Within r2SCAN, Sr4GaRuO8 [Cmmm] is found to have a B0 of 129 GPa.
FeSO3·3H2O [P21/c] was studied in r²SCAN+U+rVV10 shifted to the HSE06 gap, where its photon energy hν at the 1 per micron onset of direct absorption equals 5.16 eV, its calculated absorption onset relative to the band gap equals 0.97 eV, its photon energy hν at the 10 per micron onset of direct absorption equals 6.51 eV, its direct optical absorption coefficient α at λ = 589 nm equals 0.00 per μm and its ideal solar cell efficiency η (thickness L = 0.5 μm, direct absorption) equals 0.0 %.